crystal	space group	theory	high-frequency dielectric constant ε_∞ (r2SCAN)
Y2GeI2	R-3m	r²SCAN	10.78
Na2SnCl6 (disodium hexachlorostannate)	R-3	r²SCAN	2.78
dolomite-type BaSnB2O6	-	r²SCAN	3.04
BeSiN2 (beryllium silicon nitride)	Pna2_1	r²SCAN	4.23
CuSr2Li7N4	Imm2	r²SCAN	6.68
RbBr2F	P6_3/mmc	r²SCAN	2.94
CdI2-type magnesium diiodide	-	r²SCAN	3.97
BiKO2	C2/c	r²SCAN	4.08